* As2 Na2 O1 Ti2 (space group I4/mmm): RPBE μ$_{spin}$(Ti) 0.37 Bohr magnetons
* Ni1 Sb1 Ti1 (space group F$\bar{4}$3m): LAK μ$_{spin}$(Ti) 0.55 Bohr magnetons